Calculations on CaZnGeH in #129 with r2SCAN yield a phonon-limited resistivity at 300 K of 22.8 μΩ cm. With HSE06, we obtain for Rb3In2I5 in C2/m a theoretical smallest direct gap of 3.247 eV. With PET-OMat-S (machine-learned potential), we obtain for Rh$_{3}$CuGa$_{2}$ in #164 an energy of formation of -0.51 eV/atom. Calculations on NaLuO2 in P63/mmc (+2% uniaxial strain along [1-100]) with PET-OMAD-S (machine-learned potential) yield an energy relative to the unstrained cell of 4.338 meV/atom and a uniaxial stress, positive in tension of 5.149 GPa. Calculations on Li2LaRhO4 in P2/m with WC (remark: doubtful: it includes the strain energy of another functional's geometry) yield an energy of formation of -1.91 eV/atom. With HSE06+BSE, we obtain for LiAgSc$_{2}$S$_{4}$ in #82 a binding energy of the lowest direct exciton of 0.527 eV, an energy of the lowest bright exciton of 2.996 eV and a refractive index at 589 nm with excitons of 2.573. Calculations on cubic SrCl$_{2}$ with HSE06+BSE yield a refractive index at 589 nm with excitons of 1.889. In the lab, it shows a refractive index of 1.65 (at 589 nm). With r2SCAN, we obtain for Ba2TlO3Br in P4/nmm a theoretical band gap of 0.42 eV. With vdW-DF, we obtain for Hf2ZrN in Cmmm (+2.4% uniaxial strain along [010]) a density of states within about 0.2 eV of the Fermi level of 0.511 states/eV per atom, a mean Fermi velocity of 3.558 10⁵ m/s, an energy relative to the unstrained cell of 6.355 meV/atom and a uniaxial stress, positive in tension of 4.454 GPa. With r2SCAN, we obtain for Hg3Zn2Te5 in I-4m2 (+1.2% uniaxial strain along [001]) an energy relative to the unstrained cell of 0.436 meV/atom and a uniaxial stress, positive in tension of 0.362 GPa. Calculations on SrCu$_{2}$SiS$_{4}$ in #121 (+2.4% isotropic strain within the (001) plane) with HISS yield a volume of 20.0 Å³/atom. With PET-OMat-S (machine-learned potential), we obtain for Li$_{2}$HgSnSeTe$_{3}$ in #8 (uniaxial strain ∥ [010]: +2.4%, transverse dimensions constant) (remark: without LO-TO splitting) a top optical phonon of 322 cm-1. Calculations on ordered In$_{0.25}$Ga$_{0.25}$Al$_{0.5}$Sb$_{0.5}$As$_{0.5}$ in Cm, No. 8 (+3.6% [010] uniaxial strain) with M06-2X yield a theoretical band gap of 3.25 eV. With HSE06, we obtain for Nb$_{2}$MoRu$_{4}$Ag in #123 a density of states within about 0.2 eV of the Fermi level of 0.458 states/eV per atom. Calculations on CuIn4AlS8 in P-42m (on the lattice of CuIn4AlSe8) with PET-OMat-S (machine-learned potential) (remark: without LO-TO splitting) yield a top optical phonon of 393 cm-1. With r2SCAN, we obtain for YNiSb in #194 an energy of formation of -0.91 eV/atom. Calculations on Mo$_{4}$SnGeC$_{2}$ in #187 with PET-MAD-S 1.6 (machine-learned potential) yield a shear modulus (Hill average) of 85.36 GPa, a Young's modulus (Hill average) of 222.2 GPa, an elastic constant C11 of 313.8 GPa, an elastic constant C12 of 150.7 GPa, an elastic constant C13 of 130.1 GPa and an elastic constant C33 of 246.0 GPa. With PBEsol, we obtain for B2 PdIn (uniaxial strain ∥ [110]: +1.6%, transverse dimensions constant) a lowest optical phonon at the zone centre (negative if imaginary) of 131.8 cm⁻¹. Calculations on Cd3HgSe2Te2 in P3m1 with r2SCAN (remark: without LO-TO splitting) yield a top optical phonon of 184 cm-1. Calculations on CaZn$_{2}$Ag$_{2}$ in #139 with MS-B86bl yield a density of states within about 0.2 eV of the Fermi level of 0.402 states/eV per atom. Calculations on HfAu$_{4}$Zn$_{3}$ in #123 with optB86b-vdW yield a volume of 16.8 Å³/atom. Calculations on YAu$_{2}$In$_{2}$ in #139 with r2SCAN yield a density of states within about 0.2 eV of the Fermi level of 0.450 states/eV per atom, a Drude plasma energy (mean over directions) of 5.776 eV, a Drude plasma energy (in the basal plane) of 6.279 eV, a Drude plasma energy (along c) of 4.611 eV, a resistivity times mean free path, ρλ (mean over directions) of 12.97 10⁻¹⁶ Ω m² and a resistivity times mean free path, ρλ (in the basal plane) of 11.12 10⁻¹⁶ Ω m². Calculations on BaSr2NiO4 in C2/c (at 7.5 GPa) with MACE-MPA-0+D3(BJ) (machine-learned potential) (remark: without LO-TO splitting) yield a top optical phonon of 571 cm-1. Calculations on Ti$_{6}$PtAl$_{2}$ in #189 with PBEsol (remark: without LO-TO splitting) yield a top optical phonon of 368 cm-1.